DFT results

hybrid DFT (HSE06) run on W3Ru (#223), on the lattice of Ta3Ru finished: near-Fermi-level density of states (DOS, window half-width ≈ 0.2 eV) = 0.699 states/eV per atom
WC run on Nb3Ru (#123) finished: near-Fermi-level density of states (DOS, window half-width ≈ 0.2 eV) = 0.551 states/eV per atom, mean carrier speed at the Fermi energy = 5.478 10⁵ m/s
HSE03 run on PdCu5 (#189) finished: near-Fermi-level density of states (DOS, window half-width ≈ 0.2 eV) = 0.265 states/eV per atom
DFT (LDA) run on L12 PdAu3 (Pm-3m) (remark: doubtful) finished: near-Fermi-level density of states (DOS, window half-width ≈ 0.2 eV) = 0.326 states/eV per atom, mean carrier speed at the Fermi energy = 8.121 10⁵ m/s
r2SCAN+rVV10 run on gallium monoarsenide (#129) (remark: doubtful: it relaxed to a cell whose proportions differ from the given one's by over 8%) finished: near-Fermi-level density of states (DOS, window half-width ≈ 0.2 eV) = 0.204 states/eV per atom, mean carrier speed at the Fermi energy = 4.412 10⁵ m/s
DFT (r2SCAN) run on TaHf4VC3 (#156), on the lattice of TaNb4VC3 (remark: doubtful) finished: near-Fermi-level density of states (DOS, window half-width ≈ 0.2 eV) = 0.766 states/eV per atom
DFT (PBEsol) run on Cu2AsTe (#187), on the lattice of Pd2AsTe finished: near-Fermi-level density of states (DOS, window half-width ≈ 0.2 eV) = 0.553 states/eV per atom, mean carrier speed at the Fermi energy = 6.886 10⁵ m/s, directionally averaged bare plasma frequency = 7.032 eV, intraband plasma frequency ω_p (E ∥ ab) = 6.454 eV, Drude plasma energy ħω_p along the c axis = 8.064 eV, directionally averaged resistivity–mean free path product = 8.433 10⁻¹⁶ Ω m²
DFT (LDA) run on MgScCu2 (#225), -1% biaxial strain in the (111) plane finished: near-Fermi-level density of states (DOS, window half-width ≈ 0.2 eV) = 0.712 states/eV per atom, mean carrier speed at the Fermi energy = 4.724 10⁵ m/s
HSE03+SOC run on Pt2AgGa (#139) finished: near-Fermi-level density of states (DOS, window half-width ≈ 0.2 eV) = 0.218 states/eV per atom, mean carrier speed at the Fermi energy = 11.05 10⁵ m/s
HSEsol run on MgRu2Al3 (#123) finished: near-Fermi-level density of states (DOS, window half-width ≈ 0.2 eV) = 0.190 states/eV per atom
r2SCAN+rVV10 run on CaNiSn (#129) finished: near-Fermi-level density of states (DOS, window half-width ≈ 0.2 eV) = 0.695 states/eV per atom
DFT (PBEsol) run on ordered In0.5Al0.5BSb2 (#25) finished: near-Fermi-level density of states (DOS, window half-width ≈ 0.2 eV) = 0.081 states/eV per atom, G_VRH = 35.07 GPa, VRH Young's modulus = 89.55 GPa, Poisson's ratio (Voigt–Reuss–Hill average) = 0.277, H_V (empirical estimate) = 5.296 GPa, aggregate compressional wave velocity V_P = 4.515 km/s